Simulation summary

Formula  Space group  System  Method  Result
Al₃GaP₄  P-43m  -  r2SCAN+rVV10  formation energy -0.67 eV/atom
NaO₃  Imm2  -  r2SCAN+U  lowest optical vibration at Γ 145 cm⁻¹
Y7In3N2  I4/mmm  temperature: 300  r2SCAN meta-GGA  share of the heat-carrying phonons' scattering that is by four-phonon collisions at 300 K by the Boltzmann equation in r2SCAN 12.3 %; free path beyond which half of the heat is carried at 300 K by the Boltzmann equation in r2SCAN 26.0 nm
Na2Mn3O7  P-1  -  r2SCAN meta-GGA  formation energy -2.06 eV/atom